compound & case & theory & remark & energy of the final state relative to the neutral passivated site alone and a hole at the valence edge of 4H-SiC [eV] \\
\hline
silicon dangling bond with three carbon back bonds near the interface between SiO2 and the polar surfaces of 4H-SiC & 0.8 Å into the 4H-SiC from interface 1, the Si face, (0001), of 4H-SiC against SiO2, total charge +1, reaction: Si-H → bare Si + H in a nearby bond & DFT-HSE06 & one path at one site in one model; an end point may not be fully relaxed; this method missed its lab check & 2.05 \\